Calculated properties

Calculations on a (001)-oriented surface of Ir2Rh (#71) with r2SCAN meta-GGA yield a specific surface energy of 2.9 J/m².
With r2SCAN+rVV10, we obtain for a (20-21)-oriented surface of BaMg2P2 (#164) a specific surface energy of 0.8 J/m².
Calculations on a (001)-oriented surface of CuF48In8P7 (#1) with r2SCAN meta-GGA (remark: perhaps lowered by a distortion) yield a specific surface energy of 0.2 J/m².
With r2SCAN meta-GGA, we obtain for a (10-12)-oriented surface of RbTe2Y (#194) a specific surface energy of 0.4 J/m².
With r2SCAN+rVV10, we obtain for the (041) surface of NaCuHf2Se5 (Cmcm) a specific surface energy of 0.4 J/m².
Calculations on a (010)-oriented surface of Cu2GeS2Se2Zn (#31) with r2SCAN meta-GGA yield a specific surface energy of 0.2 J/m².
Calculations on a (012)-oriented surface of Ge6Ni4Sc5 (#71) (without spin polarization) with r2SCAN+rVV10 yield a specific surface energy of 1.6 J/m².
Calculations on a (112)-oriented surface of MoW (#65) with r2SCAN meta-GGA yield a specific surface energy of 3.5 J/m².